DFT results

- A-site-ordered spinel CuInCr4Se8: r2SCAN meta-GGA specific heat c at T = 300 K 0.325 J g⁻¹ K⁻¹
- Ti4O5 [I4/m]: r2SCAN+U specific heat c at T = 300 K 0.647 J g⁻¹ K⁻¹